compound & space group & case & theory & volume [Å³/atom] \\
\hline
RuIrNiCu & Pmm2 & - & DFT-PBE & 12.9 \\
FeCo9 & P-6m2, no. 187 & - & MEAM (force field) & 11.1 \\
Cs2AuPI6 & P4/mmm & - & DFT-r2SCAN & 39.0 \\
Zr3SiO8 & Cmmm & - & DFT-PBE & 11.8 \\
ordered W0.75Mo0.25O3 & Amm2, no. 38 & uniaxially strained by -2.4% along [010] & DFT-r2SCAN & 14.0 \\
RuCo2NiSi8 & R3m, no. 160 & uniaxially strained by -3% along [11-20] & SevenNet-0 (machine-learned potential) & 13.5 \\
CTiO4 & Cmmm, no. 65 & - & DFT-PBEsol & 8.1 \\
InGa2PAs2 & P3m1, no. 156 & uniaxially strained by -3.6% along [1-100] & CHGNet 0.3.0 (machine-learned potential) & 24.2 \\
AuIn2Sn2Sb & R3m, no. 160 & +2.4% (0001) biaxial strain & rev-vdW-DF2 & 29.6 \\
ordered Sn0.5Ge0.5Te & Pm, no. 6 & - & SevenNet-l3i5 (machine-learned potential) & 30.9 \\
Sn2PbSeTe2 & P3m1 & - & DFT-PBEsol & 30.2 \\
Ga2NAs & F-43m & - & PET-MAD-S 1.6 (machine-learned potential) & 17.0 \\